| Formula | Symmetry | Case | Method | Result |
|---|---|---|---|---|
| Hf3NbAl2C2 | P3m1 | - | r2SCAN+SOC | E_f -0.76 eV per atom |
| Ni5SiAs | P4/mmm | under uniaxial strain of +1% in the [001] direction | hybrid DFT (HSE06) | min. optical phonon freq. at Γ (imag. as negative) 141.5 cm⁻¹ |